Simulation summary

At the r²SCAN level, the cadmium gallium oxide Cd₂Ga₂O₅ (No. 160) (shear strain of +1.8% between the [0001] and [112̄0] directions) shows a theoretical Eg of 0.35 eV. According to MACE-MPA-0+D3(BJ) (machine-learned potential), the lutetium indium telluride LuInTe₃ (No. 36) (remark: without LO-TO splitting) has a top zone-centre optical mode of 175 cm⁻¹. At the r2SCAN+rVV10 level, ZrNbSe3Te (Pm) (-3% biaxial strain in the (001) plane) shows a maximum first-shell Te–neighbour separation r_max of 2.875 Å and a strain perpendicular to the (001) plane of 1.556 %. According to r²SCAN, Cd₃MgS₂Te₂ (No. 25) (+1.6% equibiaxial strain in (100), other strain components zero) has a strain energy per atom of 4.431 meV/atom and a half-trace of the in-plane stress tensor (compression negative) of 1.649 GPa. At the LDA level, C₁₂H₁₀Cl₂HgN₂O₄ (No. 2) (-4.5% equibiaxial strain in (001), other strain components zero) shows a theoretical minimum vertical band gap of 1.988 eV. According to r²SCAN, calcium metaborate (CaB₂O₄) (No. 87) has an E_form of -2.78 eV atom⁻¹. In experiments on CaB2O4 (Pbcn), the formation enthalpy is -2022.1 kJ/mol (298 K). According to PBEsol, Si₂Ge (No. 194) has an E_form of 0.43 eV atom⁻¹. At the PBE0 level, In₃GaPAs₃ (No. 156) (+1.5% equibiaxial strain in (0001), other strain components zero) shows a theoretical Eg of 1.04 eV. At the r2SCAN+D3(BJ) level, vanadium tribromide (VBr₃) (No. 12) (non-spin-polarized) shows a lattice constant a of 6.251 Å, a length of lattice vector b of 10.23 Å, a lattice parameter c of 6.569 Å, a crystallographic density Dx of 4.801 g/cm3 and an average nearest-neighbor distance of 2.439 Å. Measurements on VBr3 (BiI3 type, R-3) find a density of 4.2 g/cm³ (298 K, pycnometer). At the MACE-MPA-0 (machine-learned potential) level, intermetallic CrRhPtPd (No. 99) (under biaxial strain of -3% in the (100) plane) shows a strain energy per atom of 36.71 meV/atom and a half-trace of the in-plane stress tensor (compression negative) of -13.78 GPa. According to PET-OMat-S (machine-learned potential), the palladium platinum nickel boride PdPtNi₄B₂ (No. 38) (+1.6% equibiaxial strain in (001), other strain components zero) has a strain energy per atom of 7.469 meV/atom and a half-trace of the in-plane stress tensor (compression negative) of 6.794 GPa. At the HSE06@PBE level, Ge3Si (C2/m) (+1% uniaxial strain along [100]) shows a theoretical minimum vertical band gap of 1.122 eV. At the HISS level, LuCoGe3 (I4mm) shows a mean atomic volume of 16.7 Å3/atom. At the r2SCAN+rVV10 level, CdSn₂O₂Br₂ (No. 12) shows a mean atomic volume of 22.5 Å3/atom. According to PBEsol0, PbZn5Se2Te4 (P3m1) has a theoretical minimum vertical band gap of 1.895 eV. At the r²SCAN level, the lanthanum platinum boride LaPt₃B (No. 99) shows a bulk modulus K of 176 GPa. At the BEEF-vdW level, NbRhAuZn (I-4m2) shows a theoretical Eg of 0.00 eV. At the optB88-vdW level, GaBAs2 (P-4m2) shows a G_Hill of 61.59 GPa, a VRH Young's modulus of 148.3 GPa, an elastic stiffness c11 of 171.4 GPa, an elastic stiffness c12 of 22.58 GPa and an elastic stiffness c13 of 51.02 GPa. According to HSE06, the beryllium mercury cadmium sulfide BeHgCdS₃ (No. 44) (remark: doubtful: it includes the strain energy of another functional's geometry) has an E_form of -0.61 eV atom⁻¹. According to LDA, ZrNi2Cd3 (P6/mmm) (remark: doubtful: it includes the strain energy of another functional's geometry) has an E_form of 0.08 eV atom⁻¹. At the MACE-MPA-0 (machine-learned potential) level, Ba₄CuAgIn₂O₈ (No. 139) shows an E_form of -1.72 eV atom⁻¹. According to SevenNet-0 (machine-learned potential), the titanium zirconium oxide Ti₂Zr₂O (No. 123) (same cell size and shape as Hf₂Zr₂O) has a bulk modulus K of 67 GPa. According to EAM (force field), intermetallic TaCoNi₂ (No. 139) has a mean atomic volume of 12.0 Å3/atom. According to LAK, C3A (Ca₃Al₂O₆) (No. 139) has a theoretical minimum vertical band gap of 3.523 eV.